Computed values

Calculations on gaseous Co(dmae)3 (dmae: 2-dimethylaminoethoxo) with PBE0-D3(BJ) (remark: a ground state's spin is unsure) yield a min. d(Co-O) (central atom–ligand) of 1.824 Å, a longest Co-O bond length, centre to ligand of 1.920 Å, a min. d(Co-N) (central atom–ligand) of 1.977 Å, a longest Co-N bond length, centre to ligand of 4.355 Å, an IAO atomic charge at the Co centre of 1.37 e and a q_Bader(Co), central atom of 1.47 e.